Q: What does r²SCAN give for CePd2In (P6_3/mmc, #194) (remark: the magnetic order is undecided)?
A: The magnetization M is 0.27 Bohr magnetons per atom.

Task: estimate the r²SCAN+rVV10 result for Cs2CaBr4 (I4/mmm).
Answer: magnetization M 0.00 Bohr magnetons per atom

Task: estimate the r²SCAN result for PbGeS<sub>2</sub> (P2<sub>1</sub>/c).
Answer: magnetization M 0.00 Bohr magnetons per atom

Q: What does r²SCAN give for Pr2Ni5B4 (C2/m) (remark: 4f moments left out)?
A: The magnetization M is 0.00 Bohr magnetons per atom.

Task: estimate the r²SCAN result for aurostibite (AuSb<sub>2</sub>).
Answer: magnetization M 0.00 Bohr magnetons per atom

Q: What does r²SCAN give for Na<sub>2</sub>Al<sub>2</sub>Si<sub>3</sub>O<sub>10</sub> (Fdd2)?
A: The magnetization M is 0.00 Bohr magnetons per atom.

Q: What does r²SCAN give for the calcium silver germanide CaAgGe (P-62m)?
A: The magnetization M is 0.00 Bohr magnetons per atom.

Q: What does PBE0 give for Sr3Mg8Mn(PO4)8 (P-3) (remark: the magnetic order is undecided)?
A: The magnetization M is 0.10 Bohr magnetons per atom.

Task: estimate the HSE06+D3 result for CdSbP (C2).
Answer: magnetization M 0.00 Bohr magnetons per atom

Task: estimate the r²SCAN result for Pd2PtCd (Cmmm).
Answer: magnetization M 0.00 Bohr magnetons per atom

Task: estimate the r²SCAN result for hexagonal ErGaO<sub>3</sub> (remark: 4f moments left out).
Answer: magnetization M 0.00 Bohr magnetons per atom

Task: estimate the r²SCAN+rVV10 result for ScIn2S4 (R-3m).
Answer: magnetization M 0.00 Bohr magnetons per atom

Task: estimate the r²SCAN+rVV10 result for YMg<sub>4</sub>Rh intermetallic (Pmma).
Answer: magnetization M 0.00 Bohr magnetons per atom

Q: What does r²SCAN give for ZrVIr intermetallic (Amm2)?
A: The magnetization M is 0.00 Bohr magnetons per atom.

Q: What does r²SCAN give for La<sub>2</sub>NH (R-3m)?
A: The magnetization M is 0.00 Bohr magnetons per atom.

Q: What does r²SCAN give for the cadmium hafnium oxide CdHfO<sub>3</sub> (R-3)?
A: The magnetization M is 0.00 Bohr magnetons per atom.